Simulation summary

Q: What does HLE17 give for Ir1 Pt1 Rh6 (P4/nmm) (2:2 superlattice)?
A: The computed E_gap is 0.00 eV.

Q: What does rev-vdW-DF2 give for Mo3 S2 Se4 Te2 W1 (Pm) (2:2 superlattice) (remark: doubtful: two programs disagree under rev-vdW-DF2)?
A: The computed E_gap is 0.46 eV.

Q: What does HSE06 give for NbMoN2 (P63/mmc)?
A: The computed E_gap is 0.00 eV.

Q: What does rSCAN give for Cl6 Ge1 Li1 Na1 Pb1 (R3)?
A: The computed E_gap is 4.14 eV.

Q: What does HSE06 give for B1 Cu1 S1 Se1 (P-4) (2:2 superlattice)?
A: The computed E_gap is 2.59 eV.

Q: What does HSE06 give for AuInGeSe4 (I-4)?
A: The computed E_gap is 1.27 eV.

Q: What does LDA give for an isolated sheet of Sc2 Se3 (2L, θ = 180°, Se aligned over a deeper Se atom)?
A: The computed E_gap is 1.30 eV.

Task: estimate the r2SCAN result for Cr2 Rh3 Ru3 Zn4 (Pmmm) (2:2 superlattice).
Answer: computed E_gap 0.00 eV